First-principles data

interstitial H2O (molecular or as 2 OH) in low-density amorphous InGaZnO<sub>4</sub> (ρ = 5.53 g/cm³), void-adjacent site average / DD-PBE0 (remark: a learned potential made the glass; not checked against measurements, and a related check on crystals missed) / energy as two hydroxyls less that as the whole molecule: -0.44 eV